Computed values

rev-vdW-DF2//r2SCAN+rVV10 gives HfCl4 adsorbed on a full inhibitor layer of butyl(dimethylamino)dimethylsilane (bound by SiMe2(nBu)(NMe2) → SiC8H20N* + ½ H2; 2.0 per nm²) on bare W(110) surface (1.48 nm² periodic slab model) (remark: not checked against measurements) an adsorption energy for molecular (undissociated) adsorption, negative if favorable of -0.36 eV.
optB88-vdW//r2SCAN+rVV10 predicts that (cyclopentadienyl)tris(dimethylamido)hafnium adsorbed on a full inhibitor layer of butylamine (bound by BuNH2 → C4H10N* + ½ H2; 2.5 per nm²), less one molecule per cell, on bare Ru(0001) surface (1.57 nm² periodic slab model) (remark: not checked against measurements) has an adsorption energy for molecular (undissociated) adsorption, negative if favorable of -1.82 eV.